Calculated properties

According to EAM (force field), Fe2Co3Ni3 (No. 115) has a bulk modulus K of 160 GPa.

At the SevenNet-0 (machine-learned potential) level, Mo5B6 (No. 65) shows a bulk modulus K of 261 GPa.

According to GGA-PBE, MgCdZnS3 (No. 156) has a bulk modulus K of 58 GPa.

According to GGA-PBEsol, Rb2SeBr6 (No. 225) has a bulk modulus K of 14 GPa.

According to Stillinger-Weber (force field), HgZnS2 (No. 186) has a bulk modulus K of 87 GPa.

According to PET-OMat-S (machine-learned potential), InAlPSb (R3m) (on the lattice of InGaPSb) has a bulk modulus K of 53 GPa.

At the PET-MAD-S 1.6 (machine-learned potential) level, TiNb2TaC4 (No. 10) shows a bulk modulus K of 237 GPa.

At the MEAM (force field) level, FeCo3Ni (R3m) shows a bulk modulus K of 198 GPa.